DFT results

Q: What does r2SCAN give for the Zr_Hf–Ba_Hf complex in monoclinic HfO₂ (defect charge of -2)?
A: The Bader charge of one O atom 0.9 Å from the defect center is -1.27 e, the Bader charge of one O atom 2.4 Å from the defect center is -1.29 e, the Bader charge of one O atom 2.5 Å from the defect center is -1.36 e, the Bader charge of one O atom 2.6 Å from the defect center is -1.29 e, the Bader charge of one Hf atom 2.8 Å from the defect center is 2.63 e and the Bader charge of one O atom 2.8 Å from the defect center is -1.36 e.

Task: estimate the r2SCAN on r2SCAN+rVV10 geometries result for an O atom (in ClHO2V; bonded to H and V; accepting an H bond from O, donating an H bond to O) of the adsorbed product of the step O-VOCl2* + H2O → O-VOCl(OH)* + HCl (earlier: VOCl3 binds at O-H and loses Cl as HCl) on silanol-terminated SiO₂ (α-cristobalite, (101) face) with 4.9 single ≡Si–OH sites per nm² (coverage 0.61 × 10¹⁴ cm⁻²) (remark: the product may have lower forms).
Answer: initial-state Bader charge of O (no core hole) -1.13 e, final-state Bader charge of O, including the core-hole charge -0.75 e and Bader electrons gained by the adsorbate upon core-hole creation (overestimates the charge transfer) 0.21